GeO2, doped with 10^16 cm⁻³ Al, grown at 950 °C with anion share 1 was studied in r2SCAN, where its E_F at room temperature equals 0.217 eV, its acceptor ionization energy equals 0.112 eV and its dopant chemical potential relative to saturation equals -2.00 eV.

Within r2SCAN, Mg/Ge co-doped cubic GaN (10^19.1 cm⁻³ Mg, 10^18.7 cm⁻³ Ge) annealed at 850 °C after growth at 1400 °C, anion share 1 and a hydrogen pressure of 10^0 bar (remark: hydrogen from H2 or its compound with the anion, whichever gives it the lower chemical potential) is found to have an E_F at room temperature of 0.0992 eV and an acceptor ionization energy of 0.127 eV.